Q: What does r²SCAN+D3(BJ) give for Hᵢ× in ZrHfS₂Se₂ (#6) (24-atom cell, from the pure elements)?
A: The formation energy E_f is 0.89 eV.